Computed values

## Fe$_2$Pt (space group I4/mmm), double counting: fixed, bands: r2scan, kelvin: 600, wavelength: 5000
r2SCAN+DMFT at 600 K with a fixed double counting results
paramagnetic gap from the DMFT optics calculation: 0.0 eV
5000 nm optical reflectivity within DMFT: 86 %
DMFT absorption coefficient at 5000 nm: 33.1 per μm
optical spectral weight ratio SW_DMFT/SW_band (0.5 eV cutoff): 60 %
share of incident solar energy absorbed by a flat surface in DMFT: 30.5 %
DMFT luminous transmittance of a 10 nm thick metallic film: 19 %